Computed values

| crystal | symmetry | case | theory | N(E) within ~0.2 eV of EF [states/eV per atom] |
|---|---|---|---|---|
| PdPt2NiGe2 | P3m1 | at 4.5 GPa | N12 | 0.424 |